Calculated properties

formula & symmetry & theory & chain binding energy [meV/Å] \\
\hline
demicheleite-(Cl) (BiSCl) & Pnma & r²SCAN+rVV10 & 330 \\
Mg(ClO$_{4}$)$_{2}$·2H$_{2}$O & C2/m & r²SCAN+rVV10 & 196 \\